Simulation summary

When a Ga atom (bonded to 5 O; 3.15 Å from the defect) at an O vacancy holding one H (charge +1; as H on metal; the missing O was bonded to 3 In and 1 Zn; nearest metals Zn at 2.0 Å, In at 2.0 Å, In at 2.7 Å, In at 3.1 Å and Ga at 3.3 Å) in non-crystalline InGaZnO4 formed by cooling at 3 kelvin per picosecond is calculated with HSE06 on r²SCAN geometries (remark: such values missed their lab check; a learned potential made the glass), the C_Q(⁷¹Ga) is 16.1 MHz.